Calculated properties

Q: What does RPBE give for O diffusion along the coincidence interface of Cu(111) with Al-terminated wurtzite AlN(0001) (matched at 13:9 surface cells, rotated by 13.9°, AlN strained by -2.2% and -2.2%) (remark: the same calculation in r2SCAN missed its lab check; an idealized interface)?
A: The diffusion barrier of interstitial O along [-101] is 0.65 eV and the diffusion barrier of interstitial O along [1-21] is 0.65 eV.